Calculated properties

Within DFT (PBEsol), Ga/Ta co-substituted anatase TiO$_2$ with 4 Ga and 4 Ta on the Ti sublattice per 8 f.u. (lowest arrangement found, stress-free) (remark: the same calculation in r2SCAN+rVV10 missed its lab check; these methods wrongly put other TiO2 phases below rutile) is found to have a total-energy difference (this phase minus rutile) of -8.7 meV per formula unit.